First-principles data

crystal  case  theory  clamped-ion piezoelectric constant e33 [C/m²]  internal-strain part of the piezoelectric constant e33 [C/m²]  clamped-ion elastic constant C33 [GPa]
wurtzite AlN with Mg on 16.7% of the cation sites and Hf on 16.7% of the cation sites  (0001) film at -3% biaxial strain, one quasi-random Al32Mg8Hf8N48 cell, single domain  r²SCAN+rVV10  -0.63  2.14  448
polar orthorhombic (Pca21) HfO2 with Al on 12.5% of the cation sites and compensating vacancies on 3.12% of the O sites, with the dopants filling adjacent cation planes in turn, normal to the polar phase's a axis  stress-free, Hf28Al4O62 cell, single domain, axis 1 the long one and 3 along the polarization as counted from fluorite  r²SCAN+rVV10  0.46  -2.53  459
Bi-substituted polar orthorhombic ZrO2 with Bi on 6.25% of cation sites and 1.56% of the O sites vacant to compensate it  stress-free, one quasi-random Zr30Bi2O63 cell, single domain, axis 1 the long one and 3 along the polarization as counted from fluorite  r²SCAN+rVV10  0.66  -2.18  406
Zn/Hf co-substituted wurtzite AlN with cation-site fractions of 8.33% Zn and 8.33% Hf  (0001) film at 0% biaxial strain, one quasi-random Al40Zn4Hf4N48 cell, single domain  r²SCAN+rVV10  -0.51  2.27  442